{"compound": "AgBr2Li", "space_group": "I4_1/amd", "method": "a fit to the RPA's screening (on r2SCAN's bands)", "screening wave vector [Å⁻¹]": 1.25}
{"compound": "cristobalite-type BO4P", "space_group": "I-4", "method": "a fit to the RPA's screening (on r2SCAN's bands)", "screening wave vector [Å⁻¹]": 1.47}
{"compound": "PbBr2", "space_group": "Fm-3m", "method": "a fit to the RPA's screening (on r2SCAN's bands)", "screening wave vector [Å⁻¹]": 1.16}
{"compound": "B4MgO7", "space_group": "R-3", "method": "a fit to the RPA's screening (on r2SCAN's bands)", "screening wave vector [Å⁻¹]": 1.49}